DFT results

1. Ru_W–H_ad complex in free-standing monolayer 2H-WSe$_{2}$: HSE06 (remark: the same atoms are lower as another defect; not checked against measurements) pairing energy (neutral defects, energy released on pairing) 1.38 eV